DFT results

* low-density amorphous structure of InGaZnO4 at 5.24 grams per cubic centimetre, In atom (neighbours O at 2.07, 2.13, 2.15, 2.16 and 2.21 Å; nearest metal Ga at 3.18 Å; 4.75 Å from the defect) at an O vacancy (charge +1; the missing O was bonded to 2 Ga and 1 Zn; nearest metals Ga at 1.8 Å, Ga at 1.8 Å, Zn at 2.1 Å, Zn at 2.9 Å and Zn at 3.6 Å): DFT-r2SCAN (remark: not checked against measurements; a learned potential made the glass; the structure isn't a minimum in HSE06; this method's Ga and In couplings were 30 to 70% too small in two measured radicals; the isotropic part lacks core polarization; this form is never the stable one in HSE06) isotropic ¹¹⁵In HFCC 69.0 MHz, ¹¹⁵In HFCC (smallest-magnitude principal component) 67.8 MHz, principal value of A(¹¹⁵In) with the second-largest magnitude 68.0 MHz, strongest principal hyperfine coupling to the indium-115 nucleus 71.2 MHz